DFT results

We ran r2SCAN+rVV10 on the band of the Si-O stretch of OH bonded to Si (mixed with the bend of OH bonded to Si; motion of the slab's own bonds; 5 modes per cell) at the reacting site before the step Zn-O-H* + HfCl4 → Zn-O-HfCl3* + HCl (earlier: ZnMe2 binds at O-H and loses Me as CH4, then H2O replaces the grafted group's Me with OH, releasing CH4) on α-cristobalite SiO₂(101) slab bearing 4.9 single silanols (≡Si-OH) per square nanometer of surface (A_cell = 1.6 nm²) (remark: such values missed their lab check in r2SCAN+rVV10) and found that its min. harmonic freq. in the band is 891 cm-1, its highest harmonic frequency in the band is 983 cm-1, its harmonic IR band position for out-of-plane polarization is 939 cm-1 and its band position (harmonic, electric vector parallel to the surface) is 924 cm-1.
We ran r2SCAN+rVV10 on the band of the twist of NH2 bonded to Hf and Si (mixed with the rock of NH2 bonded to Hf and Si; the lower in wavenumber of 2 such; 2 modes per cell) at the reacting site after the step N-HfCl3* + N2H4 → N-HfCl2(NHNH2)* + HCl (earlier: HfCl4 binds at N-H and loses Cl as HCl) on β-Si₃N₄(0001) with 6.0 NH₂/nm² and 6.0 NH/nm² (A_cell = 1.5 nm²) (remark: such values missed their lab check in r2SCAN+rVV10; the product may have lower forms) and found that its min. harmonic freq. in the band is 881 cm-1 and its highest harmonic frequency in the band is 914 cm-1.
We ran r2SCAN+rVV10 on the band of the C-H stretch of CH3 bonded to C (the highest in wavenumber of 3 such; 2 modes per cell) at the reacting site after the step Cu(acac)2 → Cu(acac)* + acac* on bare Ru(0001) (1.0 nm² cell) (remark: such values missed their lab check in r2SCAN+rVV10; the product may have lower forms) and found that its min. harmonic freq. in the band is 2986 cm-1 and its highest harmonic frequency in the band is 2997 cm-1.
When the band of the Si-H stretch of SiH bonded to three Si (2 modes per cell) at the reacting site after the step Si-H* + CoCp2 → Si-C5H5* + CoH(C5H5) on Si(100)-(2×1), with one H on each dimer atom (1.2 nm² cell) is calculated with r2SCAN+rVV10 (remark: the product may have lower forms), the min. harmonic freq. in the band is 2179 cm-1 and the highest harmonic frequency in the band is 2200 cm-1.